orthorhombic K2ZnTe2 (Ibam) / r2SCAN, of the electrons alone, at long wavelengths / birefringence Δn: 0.220 / n: 2.131
orthorhombic bismuth niobate (Pnna) / r2SCANh, of the electrons alone, at long wavelengths / birefringence Δn: 0.065 / n: 2.282
tetragonal strontium nickel molybdate / HSE06, on the structure from r2SCAN+U, of the electrons alone, at long wavelengths / birefringence Δn: 0.003 / n: 2.174
γ-Fe2WO6 / HSE06, on the structure from r2SCAN+U, of the electrons alone, at long wavelengths / birefringence Δn: 0.112 / n: 2.475
trigonal Mg2VO3 (P-3m1) / HSE06, on the structure from r2SCAN, of the electrons alone, at long wavelengths / birefringence Δn: 0.133 / n: 1.938
cubic Sc3Ga5O12 (Ia-3d) / r2SCAN, of the electrons alone, at long wavelengths / birefringence Δn: 0.000 / n: 2.046
monoclinic Mg2Zn2TeSe3 (C2) / HSEsol, of the electrons alone, at long wavelengths / birefringence Δn: 0.022 / n: 2.320
Pb3Zn3WO6(PO4)2 (P321) / r2SCANh, of the electrons alone, at long wavelengths / birefringence Δn: 0.041 / n: 1.960
yavapaiite-type BaGe(PO4)2 (C2/m) / r2SCAN0, of the electrons alone, at long wavelengths / birefringence Δn: 0.028 / n: 1.628
Fe8O9 (P-1) / PBEsol+U, on the structure from r2SCAN+U, of the electrons alone, at long wavelengths / birefringence Δn: 0.129 / n: 2.577
lead-tin yellow type I (Pb2SnO4) (P42/mbc) / r2SCAN, of the electrons alone, at long wavelengths / birefringence Δn: 0.017 / n: 2.200; vs experiment: refractive index = 2.29 (lead-tin yellow type I, at 589 nm)
rhombohedral Ba2CdTeO6 (R-3) / r2SCANh, of the electrons alone, at long wavelengths / birefringence Δn: 0.002 / n: 1.974